We ran G₀W₀@r2SCAN, with spin-orbit coupling where it matters, averaged at 300 K, over all directions on InMgSbTe (R3m) and found that its direction-averaged hole mass from G0W0 is 0.23 m_0.
When zinc metasilicate ilmenite is calculated with G₀W₀@r2SCAN, with spin-orbit coupling where it matters, averaged at 300 K, over all directions, the direction-averaged hole mass from G0W0 is 2.00 m_0.
When BeGa2S4 (I-4) is calculated with G₀W₀@r2SCAN, with spin-orbit coupling where it matters, averaged at 300 K, over all directions, the direction-averaged hole mass from G0W0 is 0.89 m_0.
We ran G₀W₀@r2SCAN, with spin-orbit coupling where it matters, averaged at 300 K, over all directions on Hf2SnO6 (Pbcn) (start: r²SCAN, carriers: holes) and found that its direction-averaged hole mass from G0W0 is 2.12 m_0.